DFT results

1. K$_{3}$NbO$_{9}$Ta$_{2}$ [P4/mmm, tetragonal], $\mathrm{V_{K}}$[0] defect (site 2 of 2), 30-atom cell, from the pure elements: MACE-MPA-0 (machine-learned potential) formation enthalpy 3.57 eV
2. FeMoSi$_{2}$ [P2$_{1}$, monoclinic]: GGA-PBE (remark: doubtful: it includes the strain energy of another functional's geometry) heat of formation -0.31 eV atom⁻¹
3. CsK3 [P4/mmm], (110) surface, 15.1 Å film: PBE+D3(BJ) (remark: doubtful: it includes the strain energy of another functional's geometry) surface energy γ 0.11 J/m2
4. PtSe$_{4}$Sn [C2/m, monoclinic], ultrathin sheet, 1 layer: HSEsol E$_{vac}$ − E$_{CBM}$ 4.63 eV